[PBE+D3(BJ)] SnPt2S6 (P-31m): elastic stiffness c13 = 18.26 GPa, elastic stiffness c33 = 25.80 GPa, elastic stiffness c44 = 8.30 GPa, νH = 0.261
[DFT (PBEsol)] FePdCo2 (I4/mmm), +1.2% biaxial strain in the (001) plane: density of states N(E) averaged over approximately EF ± 0.2 eV = 0.977 states/eV per atom, average Fermi velocity = 3.253 10⁵ m/s, spin polarisation in the vicinity of the Fermi level = -70.34 %, largest local magnetic moment (spin contribution) = 2.775 Bohr magnetons, elastic strain energy = 2.825 meV atom⁻¹, mean in-plane stress (negative in compression) = 3.019 GPa
[PET-OMat-S (machine-learned potential)] Nb3V2N5 (C2/m) (remark: not the ground state): atomic volume = 10.2 Å³/atom
[PET-MAD-S 1.6 (machine-learned potential)] MgSiO3 (C2/m), +4.5% biaxial strain in the (001) plane, other dimensions held: elastic strain energy = 37.13 meV atom⁻¹, mean in-plane stress (negative in compression) = 11.79 GPa
[GLLB-SC] CsRbSiBrI5 (Imm2): calculated band-gap energy = 1.16 eV
[SevenNet-0 (machine-learned potential)] AlInSb2 (Ima2): total energy with respect to the P-4m2-ordered phase = 1.738 meV atom⁻¹
[DFT-LDA] PbMgSeTe (R3m): K0 = 39 GPa
[SevenNet-0 (machine-learned potential)] YCrO3 (R3c): K0 = 136 GPa [lab value: YCrO3 (GdFeO3-type perovskite, Pnma): bulk modulus = 208 GPa (isothermal, from high-pressure compression)]
[SCAN] NbWTe4 (Cm) (remark: doubtful: it includes the strain energy of another functional's geometry): formation energy per atom = -0.22 eV/atom
[rev-vdW-DF2] WMo2SnTe8, sheet, +2.25% uniaxial strain in its plane, at right angles to a shortest lattice vector, other dimensions held (remark: doubtful): WF = 4.67 eV
[DFT (PBE)] Cs2RbBiF6 (Fm-3m): mh* (harmonic average over directions) = 1.303 m_0
[DFT-LDA] Au2Ni3In2 (Cm): density of states N(E) averaged over approximately EF ± 0.2 eV = 0.560 states/eV per atom